DFT results

crystal & space group & case & method & result \\
\hline
LuBiO2 & R-3m & (10-11) surface, ending in half a plane of Bi over O & DFT (r2SCAN) & displacement of surface bismuth atoms away from the middle of the slab -0.20 Å \\
MgAlCrO4 spinel (110) surface & Imma, orthorhombic & a half layer of Mg termination above AlCrO4 & r²SCAN+U & displacement of surface magnesium atoms away from the middle of the slab -0.76 Å \\
Sc4S (01-15) surface & R-3m, rhombohedral & Sc termination above Sc2S & DFT (r2SCAN) & displacement of surface scandium atoms away from the middle of the slab -0.06 Å \\
LiNb13O33 (100) surface & C2/m, monoclinic & a half layer of O termination above Nb, O, a half layer of O, NbO, O, a half layer of O and NbO2 & DFT (r2SCAN) & displacement of surface oxygen atoms away from the middle of the slab 0.16 Å \\
Pd6Te (01-12) surface & R-3m, rhombohedral & Pd termination above Pd, Pd and Te & DFT (r2SCAN) & displacement of surface palladium atoms away from the middle of the slab -0.21 Å \\
Mg2Mn(PO4)2 (13-1) surface & P2_1/c, monoclinic & O termination above O, O and O & r²SCAN+U & displacement of surface oxygen atoms away from the middle of the slab -0.28 Å \\
Sn2Se3S (100) surface & P-1, triclinic & 3 Se termination above S & r²SCAN+rVV10 & displacement of surface selenium atoms away from the middle of the slab 0.01 Å \\
Hf2MnCo (100) surface & P4/mmm, tetragonal & a half layer of Hf termination above MnCo & DFT (r2SCAN) & displacement of surface hafnium atoms away from the middle of the slab -0.20 Å \\
CuCdGaS3 (010) surface & Cm, monoclinic & CuCdGaS3 termination above CuCdGaS3 & DFT (r2SCAN) & displacement of surface copper atoms away from the middle of the slab -0.55 Å; displacement of surface gallium atoms away from the middle of the slab -0.48 Å; displacement of surface cadmium atoms away from the middle of the slab -0.38 Å \\
MnP-type iron arsenide (101) surface & - & As termination above Fe2As & DFT (r2SCAN) & displacement of surface arsenic atoms away from the middle of the slab 0.04 Å \\
antiperovskite Tb3InN (111) surface & - & a half layer of N termination above Tb3In & DFT (r2SCAN) & displacement of surface nitrogen atoms away from the middle of the slab -0.44 Å \\
Na2Pd(NO3)4 (010) surface & P2_1/c, monoclinic & a half layer of O termination above N, 2 O, a half layer of O, O, N, Na, O, Pd, O, Na, N, O, 2 O, 2 O, N, N, 2 O, 2 O and O & DFT (r2SCAN) & displacement of surface oxygen atoms away from the middle of the slab -0.10 Å \\
stannite Cu2CoSiS4 (001) surface & - & a half layer of Cu termination above 2 S & DFT (r2SCAN) & displacement of surface copper atoms away from the middle of the slab -1.04 Å \\
ilmenite-type ZnMnO3 (0001) surface & - & Zn termination above 3 O & r²SCAN+U & displacement of surface zinc atoms away from the middle of the slab -0.53 Å \\
Mg4RhPd (100) surface & P4/mmm, tetragonal & a half layer of Mg2Pd termination above Mg2Rh & DFT (r2SCAN) & displacement of surface palladium atoms away from the middle of the slab -0.08 Å \\
Tl2SnAs2S6 & P-3 & (10-11) surface, ending in S over Tl & r²SCAN+rVV10 & displacement of surface sulfur atoms away from the middle of the slab 0.04 Å \\
SrCuAs & P63/mmc & (10-12) surface, ending in CuAs over 2 Sr & DFT (r2SCAN) & displacement of surface arsenic atoms away from the middle of the slab -0.13 Å; displacement of surface copper atoms away from the middle of the slab -0.23 Å \\
tantalum hemicarbide (101) surface & Pnma, orthorhombic & Ta termination above Ta and Ta & DFT (r2SCAN) & displacement of surface tantalum atoms away from the middle of the slab -0.13 Å \\
NdNi2As2 (101) surface & I4/mmm, tetragonal & As termination above Ni & DFT (r2SCAN) & displacement of surface arsenic atoms away from the middle of the slab 0.03 Å \\
Y2PtS (021) surface & Cmcm, orthorhombic & Y termination above Pt & DFT (r2SCAN) & displacement of surface yttrium atoms away from the middle of the slab -0.33 Å \\
PrMoO4Br (001) surface & P-1, triclinic & O termination above Br and Mo & DFT (r2SCAN) & displacement of surface oxygen atoms away from the middle of the slab -0.19 Å \\
BaPd2Se4 (001) surface & P2_1/m, monoclinic & BaSe termination above Se & r²SCAN+rVV10 & displacement of surface selenium atoms away from the middle of the slab 0.08 Å; displacement of surface barium atoms away from the middle of the slab -0.36 Å \\
Fe2MnGa & P4/mmm & (111) surface, ending in Fe2MnGa over Fe2MnGa & DFT (r2SCAN) & displacement of surface manganese atoms away from the middle of the slab 0.11 Å; displacement of surface iron atoms away from the middle of the slab -0.11 Å; displacement of surface gallium atoms away from the middle of the slab 0.16 Å \\
SnNb5Se8 & C2/m & (201) surface, ending in half a plane of Sn over Se & DFT (r2SCAN) & displacement of surface tin atoms away from the middle of the slab -0.80 Å \\
AlTi4N3 & P63/mmc & (10-10) surface, ending in half a plane of Ti4N2 over AlTi2N2 & DFT (r2SCAN) & displacement of surface titanium atoms away from the middle of the slab -0.34 Å; displacement of surface nitrogen atoms away from the middle of the slab -0.18 Å \\
cesium tetrachloroferrate(III) & Pnma, orthorhombic & (001)-oriented surface, Cl termination above Cl and CsCl2 & r²SCAN+U+rVV10 & displacement of surface chlorine atoms away from the middle of the slab 0.10 Å \\
ScAl(BO3)2 (01-12) surface & R-3, rhombohedral & BO termination above 2 O & DFT (r2SCAN) & displacement of surface oxygen atoms away from the middle of the slab -0.17 Å; displacement of surface boron atoms away from the middle of the slab -0.53 Å \\
Ba8SrMg2 (51-1) surface & C2/m, monoclinic & Ba termination above Ba2Mg & DFT (r2SCAN) & displacement of surface barium atoms away from the middle of the slab -0.31 Å \\
ZrIr3B4 (0001) surface & P6_3/m, hexagonal & a half layer of B termination above ZrIr3B3 & DFT (r2SCAN) & displacement of surface boron atoms away from the middle of the slab -0.45 Å \\
TiCrAs2 (0001) surface & P-3m1, trigonal & a half layer of Cr termination above As & DFT (r2SCAN) & displacement of surface chromium atoms away from the middle of the slab -0.15 Å \\
Ge3F8 (011) surface & P2_1/c, monoclinic & Ge termination above F & r²SCAN+rVV10 & displacement of surface germanium atoms away from the middle of the slab -0.70 Å \\
Y4IrTe2Se (100) surface & P2/m, monoclinic & a half layer of TeSe termination above Y & r²SCAN+rVV10 & displacement of surface tellurium atoms away from the middle of the slab 0.00 Å; displacement of surface selenium atoms away from the middle of the slab -0.11 Å \\